Calculated properties

Sr3Ga3Ge2TaO14 [P321], holes | r²SCAN+SOC (remark: The holes are so heavy that they may hop rather than move in bands, which the calculation assumes) | Seebeck coefficient at 900 K (doping 1e+18 per cm³): 827 μV/K | Seebeck coefficient at 900 K (doping 1e+19 per cm³): 628 μV/K | Seebeck coefficient at 900 K (doping 1e+20 per cm³): 430 μV/K | Seebeck coefficient at 900 K (doping 1e+21 per cm³): 230 μV/K
CaCd2P2 [P-3m1], electrons | HSE06+SOC | Seebeck coefficient at 900 K (doping 1e+18 per cm³): -517 μV/K | Seebeck coefficient at 900 K (doping 1e+19 per cm³): -337 μV/K | Seebeck coefficient at 900 K (doping 1e+20 per cm³): -222 μV/K | Seebeck coefficient at 900 K (doping 1e+21 per cm³): -118 μV/K
Tl4V2O7 [P-3m1], holes | r²SCAN+SOC | Seebeck coefficient at 900 K (doping 1e+18 per cm³): 664 μV/K | Seebeck coefficient at 900 K (doping 1e+19 per cm³): 467 μV/K | Seebeck coefficient at 900 K (doping 1e+20 per cm³): 281 μV/K | Seebeck coefficient at 900 K (doping 1e+21 per cm³): 135 μV/K
β-Pt2Si, n-type carriers | HSE06+SOC | Seebeck coefficient at 900 K (doping 1e+18 per cm³): 21 μV/K | Seebeck coefficient at 900 K (doping 1e+19 per cm³): 21 μV/K | Seebeck coefficient at 900 K (doping 1e+20 per cm³): 21 μV/K | Seebeck coefficient at 900 K (doping 1e+21 per cm³): 20 μV/K
RbBe2P3O10 [C2/c], holes | HSE06+SOC (remark: The holes are so heavy that they may hop rather than move in bands, which the calculation assumes) | Seebeck coefficient at 900 K (doping 1e+18 per cm³): 807 μV/K | Seebeck coefficient at 900 K (doping 1e+19 per cm³): 608 μV/K | Seebeck coefficient at 900 K (doping 1e+20 per cm³): 410 μV/K | Seebeck coefficient at 900 K (doping 1e+21 per cm³): 205 μV/K
MgCdTe2 [I-42d], electrons | HSE06+SOC | Seebeck coefficient at 900 K (doping 1e+18 per cm³): -403 μV/K | Seebeck coefficient at 900 K (doping 1e+19 per cm³): -214 μV/K | Seebeck coefficient at 900 K (doping 1e+20 per cm³): -78 μV/K
anti-Ruddlesden-Popper Sr4P2O, n-type carriers | r²SCAN+SOC | Seebeck coefficient at 900 K (doping 1e+18 per cm³): -512 μV/K | Seebeck coefficient at 900 K (doping 1e+19 per cm³): -316 μV/K | Seebeck coefficient at 900 K (doping 1e+20 per cm³): -141 μV/K
ordered Mg0.5Zn0.5Se [P3m1], n-type carriers | HSE06+SOC | Seebeck coefficient at 900 K (doping 1e+18 per cm³): -392 μV/K | Seebeck coefficient at 900 K (doping 1e+19 per cm³): -207 μV/K | Seebeck coefficient at 900 K (doping 1e+20 per cm³): -109 μV/K
MgGa2SnN4 [I-42m], n-type carriers | r²SCAN+SOC | Seebeck coefficient at 900 K (doping 1e+18 per cm³): -411 μV/K | Seebeck coefficient at 900 K (doping 1e+19 per cm³): -221 μV/K | Seebeck coefficient at 900 K (doping 1e+20 per cm³): -80 μV/K
CsBa2Nb3O10 [P4/mmm], holes | r²SCAN+SOC | Seebeck coefficient at 900 K (doping 1e+18 per cm³): 777 μV/K | Seebeck coefficient at 900 K (doping 1e+19 per cm³): 578 μV/K | Seebeck coefficient at 900 K (doping 1e+20 per cm³): 382 μV/K | Seebeck coefficient at 900 K (doping 1e+21 per cm³): 195 μV/K
In2GaAs3 [I-4m2], electrons | HSE06+SOC | Seebeck coefficient at 900 K (doping 1e+18 per cm³): -228 μV/K | Seebeck coefficient at 900 K (doping 1e+19 per cm³): -106 μV/K
beta′-MoO3 [P21/c], holes | HSE06+SOC | Seebeck coefficient at 900 K (doping 1e+18 per cm³): 812 μV/K | Seebeck coefficient at 900 K (doping 1e+19 per cm³): 613 μV/K | Seebeck coefficient at 900 K (doping 1e+20 per cm³): 415 μV/K | Seebeck coefficient at 900 K (doping 1e+21 per cm³): 218 μV/K
CaRh2O4 [Fd-3m], n-type carriers | r²SCAN+SOC | Seebeck coefficient at 900 K (doping 1e+18 per cm³): -787 μV/K | Seebeck coefficient at 900 K (doping 1e+19 per cm³): -590 μV/K | Seebeck coefficient at 900 K (doping 1e+20 per cm³): -393 μV/K | Seebeck coefficient at 900 K (doping 1e+21 per cm³): -199 μV/K
SrAu2SnSe4 [I222], n-type carriers | HSE06+SOC | Seebeck coefficient at 900 K (doping 1e+18 per cm³): -625 μV/K | Seebeck coefficient at 900 K (doping 1e+19 per cm³): -430 μV/K | Seebeck coefficient at 900 K (doping 1e+20 per cm³): -252 μV/K | Seebeck coefficient at 900 K (doping 1e+21 per cm³): -111 μV/K
Sr2Cu2O5 [Pbam], holes | r²SCAN+SOC (remark: The undoped crystal's own electrons and holes change the coefficient by 10 μV/K or more up to 10²¹ per cm³ at 300 K, up to 10²¹ at 600 K and up to 10²¹ at 900 K, and the second set's often at heavier doping and lower temperature too. Those values, of which some even have their sign reversed, hang on the overlap, and on giving electrons and holes the same relaxation time. r2SCAN can close a real gap. HSE06 gives these bands a gap of 0.29 eV) | Seebeck coefficient at 900 K (doping 1e+18 per cm³): -35 μV/K | Seebeck coefficient at 900 K (doping 1e+19 per cm³): -35 μV/K | Seebeck coefficient at 900 K (doping 1e+20 per cm³): -34 μV/K | Seebeck coefficient at 900 K (doping 1e+21 per cm³): -25 μV/K
CdIn2SnAs4 [I-42m], holes | HSE06+SOC | Seebeck coefficient at 900 K (doping 1e+18 per cm³): -81 μV/K | Seebeck coefficient at 900 K (doping 1e+19 per cm³): 332 μV/K | Seebeck coefficient at 900 K (doping 1e+20 per cm³): 236 μV/K | Seebeck coefficient at 900 K (doping 1e+21 per cm³): 104 μV/K
AgSb(PO4)2 [P-3], n-type carriers | r²SCAN+SOC | Seebeck coefficient at 900 K (doping 1e+18 per cm³): -559 μV/K | Seebeck coefficient at 900 K (doping 1e+19 per cm³): -362 μV/K | Seebeck coefficient at 900 K (doping 1e+20 per cm³): -176 μV/K | Seebeck coefficient at 900 K (doping 1e+21 per cm³): -39 μV/K
AgScP2Se6 [P-31c], n-type carriers | HSE06+SOC | Seebeck coefficient at 900 K (doping 1e+18 per cm³): -762 μV/K | Seebeck coefficient at 900 K (doping 1e+19 per cm³): -564 μV/K | Seebeck coefficient at 900 K (doping 1e+20 per cm³): -365 μV/K | Seebeck coefficient at 900 K (doping 1e+21 per cm³): -163 μV/K
In2Te2S [Imm2], holes | r²SCAN+SOC | Seebeck coefficient at 900 K (doping 1e+18 per cm³): 687 μV/K | Seebeck coefficient at 900 K (doping 1e+19 per cm³): 491 μV/K | Seebeck coefficient at 900 K (doping 1e+20 per cm³): 305 μV/K | Seebeck coefficient at 900 K (doping 1e+21 per cm³): 154 μV/K
CaAu2SnSe4 [I222], holes | HSE06+SOC | Seebeck coefficient at 900 K (doping 1e+18 per cm³): 599 μV/K | Seebeck coefficient at 900 K (doping 1e+19 per cm³): 401 μV/K | Seebeck coefficient at 900 K (doping 1e+20 per cm³): 210 μV/K | Seebeck coefficient at 900 K (doping 1e+21 per cm³): 66 μV/K
Ca2Zn2As3 [C2/m], holes | HSE06+SOC | Seebeck coefficient at 900 K (doping 1e+18 per cm³): 348 μV/K | Seebeck coefficient at 900 K (doping 1e+19 per cm³): 391 μV/K | Seebeck coefficient at 900 K (doping 1e+20 per cm³): 200 μV/K | Seebeck coefficient at 900 K (doping 1e+21 per cm³): 47 μV/K
MgPtAu2O4 [P2/m], n-type carriers | r²SCAN+SOC (remark: The undoped crystal's own electrons and holes change the coefficient by 10 μV/K or more up to 10¹⁹ per cm³ at 300 K, up to 10²⁰ at 600 K and up to 10²⁰ at 900 K, and the second set's often at heavier doping and lower temperature too. Those values, of which some even have their sign reversed, hang on the gap, and on giving electrons and holes the same relaxation time. r2SCAN usually makes a gap too narrow. HSE06 gives these bands a gap of 0.75 eV) | Seebeck coefficient at 900 K (doping 1e+18 per cm³): 13 μV/K | Seebeck coefficient at 900 K (doping 1e+19 per cm³): -1 μV/K | Seebeck coefficient at 900 K (doping 1e+20 per cm³): -127 μV/K | Seebeck coefficient at 900 K (doping 1e+21 per cm³): -137 μV/K
sphalerite ZnSe, holes | r²SCAN+SOC | Seebeck coefficient at 900 K (doping 1e+18 per cm³): 673 μV/K | Seebeck coefficient at 900 K (doping 1e+19 per cm³): 475 μV/K | Seebeck coefficient at 900 K (doping 1e+20 per cm³): 284 μV/K | Seebeck coefficient at 900 K (doping 1e+21 per cm³): 133 μV/K
Sr3AlO4F [I4/mcm], electrons | r²SCAN+SOC | Seebeck coefficient at 900 K (doping 1e+18 per cm³): -533 μV/K | Seebeck coefficient at 900 K (doping 1e+19 per cm³): -337 μV/K | Seebeck coefficient at 900 K (doping 1e+20 per cm³): -161 μV/K | Seebeck coefficient at 900 K (doping 1e+21 per cm³): -77 μV/K
Ba2Ta6O15(TeO3)2 [C2/m], n-type carriers | r²SCAN+SOC | Seebeck coefficient at 900 K (doping 1e+18 per cm³): -754 μV/K | Seebeck coefficient at 900 K (doping 1e+19 per cm³): -556 μV/K | Seebeck coefficient at 900 K (doping 1e+20 per cm³): -359 μV/K | Seebeck coefficient at 900 K (doping 1e+21 per cm³): -169 μV/K
Rb2MgH4 [Pnma], n-type carriers | HSE06+SOC | Seebeck coefficient at 900 K (doping 1e+18 per cm³): -685 μV/K | Seebeck coefficient at 900 K (doping 1e+19 per cm³): -486 μV/K | Seebeck coefficient at 900 K (doping 1e+20 per cm³): -289 μV/K | Seebeck coefficient at 900 K (doping 1e+21 per cm³): -108 μV/K
SnTeSe4 [C2/m], holes | HSE06+SOC | Seebeck coefficient at 900 K (doping 1e+18 per cm³): -44 μV/K | Seebeck coefficient at 900 K (doping 1e+19 per cm³): 215 μV/K | Seebeck coefficient at 900 K (doping 1e+20 per cm³): 284 μV/K | Seebeck coefficient at 900 K (doping 1e+21 per cm³): 122 μV/K
RbSb4F13 [I4/m], electrons | r²SCAN+SOC | Seebeck coefficient at 900 K (doping 1e+18 per cm³): -748 μV/K | Seebeck coefficient at 900 K (doping 1e+19 per cm³): -550 μV/K | Seebeck coefficient at 900 K (doping 1e+20 per cm³): -352 μV/K | Seebeck coefficient at 900 K (doping 1e+21 per cm³): -159 μV/K
Bi2MgO4 [C2/m], holes | HSE06+SOC | Seebeck coefficient at 900 K (doping 1e+18 per cm³): 780 μV/K | Seebeck coefficient at 900 K (doping 1e+19 per cm³): 582 μV/K | Seebeck coefficient at 900 K (doping 1e+20 per cm³): 385 μV/K | Seebeck coefficient at 900 K (doping 1e+21 per cm³): 200 μV/K
AgCuZrTe3 [C2/m], n-type carriers | HSE06+SOC | Seebeck coefficient at 900 K (doping 1e+18 per cm³): 14 μV/K | Seebeck coefficient at 900 K (doping 1e+19 per cm³): -297 μV/K | Seebeck coefficient at 900 K (doping 1e+20 per cm³): -263 μV/K | Seebeck coefficient at 900 K (doping 1e+21 per cm³): -87 μV/K
Zn5Te4S [Imm2], holes | r²SCAN+SOC | Seebeck coefficient at 900 K (doping 1e+18 per cm³): 578 μV/K | Seebeck coefficient at 900 K (doping 1e+19 per cm³): 380 μV/K | Seebeck coefficient at 900 K (doping 1e+20 per cm³): 192 μV/K | Seebeck coefficient at 900 K (doping 1e+21 per cm³): 80 μV/K
CdZnSe2 [P3m1], electrons | r²SCAN+SOC | Seebeck coefficient at 900 K (doping 1e+18 per cm³): -368 μV/K | Seebeck coefficient at 900 K (doping 1e+19 per cm³): -184 μV/K | Seebeck coefficient at 900 K (doping 1e+20 per cm³): -63 μV/K